We ran LAK with a full core hole on r2SCAN geometries on an O atom (neighbours Zn at 1.87 Å (which has 4 O), Zn at 1.87 Å (3 O), In at 2.05 Å (5 O); 2.54 Å from the defect) at an O vacancy (charge +2; the missing O was bonded to 1 In, 1 Ga and 1 Zn; nearest metals In at 2.1 Å, Zn at 2.2 Å, Ga at 2.4 Å, Zn at 2.9 Å and Zn at 3.0 Å) in non-crystalline InGaZnO₄ (remark: such values missed their lab check; a learned potential made the glass) and found that its O K-edge XANES onset shift (same atom, with defect minus without) is -0.13 eV and its O K-edge absorption centroid shift relative to the same atom without the defect is 0.00 eV.